First-principles data

- Fe4Co in Fmmm: GGA-PBE spin polarisation near the Fermi level 2.10 %, maximum local spin moment 2.496 Bohr magnetons